compound & space group & theory & result \\
\hline
VKCl₆ & F4̄3m, cubic & PBEsol & Voigt-Reuss-Hill Poisson ratio ν_VRH 0.355; isotropic aggregate VP 2.432 km s⁻¹; transverse sound velocity vt of the polycrystalline aggregate 1.153 km s⁻¹; Debye temperature from elastic constants 128.1 K \\
ZnCd₅SSe₅ & R3, rhombohedral & HSE06 & calculated band gap 1.76 eV \\